DFT results

Rb2CuTaS4 [Fddd]; r²SCAN; calculated Kane energy at the minimum direct band gap: 0.46 eV